{"formula": "LaAgZn2", "sg": "Pnma", "case": "(001) surface, 15.3 Å film", "xc": "BLYP", "remark": "doubtful: it includes the strain energy of another functional's geometry", "γ_surf [J/m^2]": 0.84}
{"formula": "PdHf2Ge2", "sg": "P4/mbm, tetragonal", "case": "(100) surface, film thickness 13.1 Å", "xc": "optB88-vdW", "remark": "doubtful: it includes the strain energy of another functional's geometry", "γ_surf [J/m^2]": 1.79}
{"formula": "Fe5O8", "sg": "C2/m, monoclinic", "case": "(110) surface, film thickness 9.5 Å", "xc": "r²SCAN", "γ_surf [J/m^2]": 0.90}
{"formula": "chalcopyrite CuBSe2", "sg": "I-42d", "case": "(110) surface, 3.7 Å film", "xc": "LDA", "remark": "doubtful: it includes the strain energy of another functional's geometry", "γ_surf [J/m^2]": 0.45}
{"formula": "Co4TaTi5", "sg": "P4/mmm, tetragonal", "case": "(110) surface, film thickness 4.2 Å", "xc": "MACE-MPA-0 (machine-learned potential)", "γ_surf [J/m^2]": 1.79}
{"formula": "NbHf2VC4", "sg": "C2/m, monoclinic", "case": "(010) surface, film thickness 7.9 Å", "xc": "HSEsol", "remark": "doubtful: it includes the strain energy of another functional's geometry", "γ_surf [J/m^2]": 3.52}
{"formula": "CdPbSe2", "sg": "P63mc, hexagonal", "case": "(10-10) surface, film thickness 11.0 Å", "xc": "PBEsol", "γ_surf [J/m^2]": 0.18}
{"formula": "CuRhHf4", "sg": "P4/mmm, tetragonal", "case": "(101) surface, film thickness 12.2 Å", "xc": "PET-OMAD-S (machine-learned potential)", "γ_surf [J/m^2]": 2.17}
{"formula": "half-Heusler ZrIrAs", "sg": "F-43m", "case": "(110) surface, 17.2 Å film", "xc": "rev-vdW-DF2", "remark": "doubtful: it includes the strain energy of another functional's geometry", "γ_surf [J/m^2]": 1.92}
{"formula": "Ba2AuP", "sg": "Fm-3m", "case": "(110) surface, 16.5 Å film", "xc": "HSE03", "remark": "doubtful: it includes the strain energy of another functional's geometry", "γ_surf [J/m^2]": 0.49}
{"formula": "YZrPSe", "sg": "R3m", "case": "(11-20) surface, 7.5 Å film", "xc": "PET-OMat-S (machine-learned potential)", "γ_surf [J/m^2]": 1.19}
{"formula": "RuTi2Si2", "sg": "P4/mbm, tetragonal", "case": "(100) surface, film thickness 12.3 Å", "xc": "HSE06", "remark": "doubtful: it includes the strain energy of another functional's geometry", "γ_surf [J/m^2]": 2.56}
{"formula": "AlCuPtMn", "sg": "F-43m, cubic", "case": "(110) surface, film thickness 4.2 Å", "xc": "r²SCAN", "γ_surf [J/m^2]": 1.47}
{"formula": "SnCdRb2Te4", "sg": "I-42m, tetragonal", "case": "(100) surface, film thickness 8.8 Å", "xc": "HSE06", "γ_surf [J/m^2]": 0.15}
{"formula": "ordered Mg0.2Cd0.8S0.6Se0.4", "sg": "R3m, rhombohedral", "case": "(11-20) surface, film thickness 4.2 Å", "xc": "PET-MAD-S 1.6 (machine-learned potential)", "γ_surf [J/m^2]": 0.37}
{"formula": "Ru3Cr", "sg": "P63/mmc, hexagonal", "case": "(0001) surface, film thickness 6.3 Å", "xc": "PBEsol", "γ_surf [J/m^2]": 2.86}
{"formula": "Rb2LiCrBr6", "sg": "P-3m1", "case": "(10-10) surface, 12.6 Å film", "xc": "PET-OMat-S+D3(BJ) (machine-learned potential)", "γ_surf [J/m^2]": 0.19}
{"formula": "Co6BSn2", "sg": "Fm-3m, cubic", "case": "(111) surface, film thickness 17.2 Å", "xc": "r²SCAN", "remark": "doubtful", "γ_surf [J/m^2]": 1.20}
{"formula": "Mg8Au3Sn2", "sg": "Cmmm", "case": "(110) surface, 7.6 Å film", "xc": "PBEsol", "γ_surf [J/m^2]": 0.66}
{"formula": "Nb6Ta", "sg": "I4/mmm, tetragonal", "case": "(100) surface, film thickness 8.2 Å", "xc": "r²SCAN", "γ_surf [J/m^2]": 2.47}
{"formula": "MnSbS2Cl", "sg": "Pnma, orthorhombic", "case": "(010) surface, film thickness 5.7 Å", "xc": "r2SCAN+rVV10", "remark": "not the ground state; doubtful: it includes the strain energy of another functional's geometry", "γ_surf [J/m^2]": 0.73}
{"formula": "ordered In0.2Al0.8P0.8As0.2", "sg": "Imm2, orthorhombic", "case": "(010) surface, film thickness 7.9 Å", "xc": "r²SCAN", "γ_surf [J/m^2]": 0.90}
{"formula": "Sr3NaSb2H", "sg": "Immm, orthorhombic", "case": "(010) surface, film thickness 12.2 Å", "xc": "r²SCAN", "γ_surf [J/m^2]": 0.71}
{"formula": "RhIr2", "sg": "I41/amd, tetragonal", "case": "(001) surface, film thickness 5.7 Å", "xc": "PET-MAD-S 1.6 (machine-learned potential)", "γ_surf [J/m^2]": 2.78}